When Y2MgCoO6 in P21/c is calculated with r²SCAN+U (remark: without LO-TO splitting), the highest zone-center phonon is 667 cm⁻¹.
We ran r²SCAN+U on NiCoF4 in Cmmm (for T = 600 K) and found that its frequency below which heat is carried (50%) is 99 cm-1 and its frequency below which heat is carried (90%) is 227 cm-1.
We ran r²SCAN with spin–orbit coupling on free carriers (electrons) in BaTa2O3(AsO4)2 in R-3m and found that its highest power factor over relaxation time (with a coefficient of at least 100 microvolt per K, 600 K) is 10 ×10¹⁰ W/(m K² s).
When Ca3BCNCl2 in Pnma (for T = 600 K) is calculated with r2SCAN, the lattice thermal conductivity within one 100 nm grain (a) is 0.95 W/(m K), the lattice thermal conductivity within one 100 nm grain (b) is 2.6 W/(m K) and the lattice thermal conductivity within one 100 nm grain (c) is 1.3 W/(m K).
We ran HSE06 on Ca4Mg3H14 in P-62m and found that its electronic permittivity is 3.99, its refractive index is 2.00, its birefringence is 0.060, its reflectance below the gap is 0.111 and its electronic polarisability is 27.3 Å³ per formula unit.
When p-type conduction in Cu2SiS3 in Imm2 is calculated with r²SCAN with spin–orbit coupling (remark: The undoped crystal's own electrons and holes change the coefficient by 10 μV/K or more up to 10¹⁹ per cm³ at 600 K and up to 10²⁰ at 900 K, and the second set's often at heavier doping and lower temperature too. Those values, of which some even have their sign reversed, hang on the gap, and on giving electrons and holes the same relaxation time. r2SCAN usually makes a gap too narrow. HSE06 gives these bands a gap of 1.14 eV), the Seebeck coefficient at 900 K (doping 1e+18 per cm³) is -141 μV/K, the Seebeck coefficient at 900 K (doping 1e+19 per cm³) is -65 μV/K, the Seebeck coefficient at 900 K (doping 1e+20 per cm³) is 240 μV/K and the Seebeck coefficient at 900 K (doping 1e+21 per cm³) is 114 μV/K.
We ran r2SCAN on M′-samarium tantalate (for T = 300 K) and found that its lattice thermal conductivity within one 100 nm grain (a) is 5.2 W/(m K), its lattice thermal conductivity within one 100 nm grain (b) is 4.0 W/(m K) and its lattice thermal conductivity within one 100 nm grain (c) is 5.5 W/(m K).
We ran r²SCAN+U on VSF3 in P21/c and found that its formation energy is -2.28 eV per atom.
When CaRh2B2 in Fddd is calculated with r2SCAN, the highest mode slope is 7.7 cm-1/GPa, the highest mode Gruneisen parameter is 1.56, the least Gruneisen parameter of modes from 50 cm-1 is 0.1 and the bulk modulus is 162 GPa.
We ran r²SCAN and r²SCAN+rVV10 on chalcopyrite ZnSiSb2 (remark: signs depend on the cell's orientation) and found that its Pockels coefficient (r63) is -3.79 pm/V and its Pockels coefficient (r41) is -3.51 pm/V.
When MgCd3S4 in P-43m is calculated with r²SCAN+rVV10 and r²SCAN, the strongest Raman line is 74 cm-1, the strongest Raman line percent of area is 68, the strongest Raman line efficiency is 200 ×10⁻⁹ per cm per sr, the total Raman efficiency is 290 ×10⁻⁹ per cm per sr and the mean electronic permittivity is 4.94.
We ran r²SCAN with spin–orbit coupling on p-type conduction in Ag3WO3F3 in R3 and found that its highest power factor over relaxation time (300 K) is 14 ×10¹⁰ W/(m K² s), its highest power factor over relaxation time (600 K) is 20 ×10¹⁰ W/(m K² s) and its highest power factor over relaxation time (900 K) is 19 ×10¹⁰ W/(m K² s).